Computed values

Q: What does r²SCAN+U give for MgCo2O3 [P-3m1]?
A: The ferromagnetic stabilization energy at fixed geometry is -37.3 meV per magnetic atom, the change in E_AFM − EFM per 1% volume expansion is 1.26 meV per magnetic atom, the relative volume excess of the ferromagnetic state over the antiparallel spin state is 0.38 %, the ratio of local moment magnitudes in the ferromagnetic state to those in the antiferromagnetic state is 1.01, the relative decrease in the AFM stabilization energy for a 1% volume expansion is 3.4 % and the energy difference EFM − E_AFM at the same geometry is 37 meV per magnetic atom.

Task: estimate the r²SCAN+U result for NiWF6 [#148].
Answer: ferromagnetic stabilization energy at fixed geometry -38.5 meV per magnetic atom, change in E_AFM − EFM per 1% volume expansion 1.13 meV per magnetic atom, relative volume excess of the ferromagnetic state over the antiparallel spin state 1.13 %, ratio of local moment magnitudes in the ferromagnetic state to those in the antiferromagnetic state 1.02, relative decrease in the AFM stabilization energy for a 1% volume expansion 2.9 % and energy difference EFM − E_AFM at the same geometry 39 meV per magnetic atom

Q: What does r²SCAN+U give for MnThI6 [#146]?
A: The ferromagnetic stabilization energy at fixed geometry is -0.4 meV per magnetic atom, the change in E_AFM − EFM per 1% volume expansion is 0.02 meV per magnetic atom and the ratio of local moment magnitudes in the ferromagnetic state to those in the antiferromagnetic state is 1.00.

Task: estimate the r²SCAN+U result for Cu2FeCrO4 [P2/m].
Answer: ferromagnetic stabilization energy at fixed geometry -19.9 meV per magnetic atom, change in E_AFM − EFM per 1% volume expansion 1.46 meV per magnetic atom, relative volume excess of the ferromagnetic state over the antiparallel spin state 0.33 %, ratio of local moment magnitudes in the ferromagnetic state to those in the antiferromagnetic state 1.00, relative decrease in the AFM stabilization energy for a 1% volume expansion 7.3 % and energy difference EFM − E_AFM at the same geometry 20 meV per magnetic atom